First-principles data

Within BSE on r²SCAN, LiBO2 [I-42d] is found to have a linear dichroism of the B K edge of 11.46 Mb.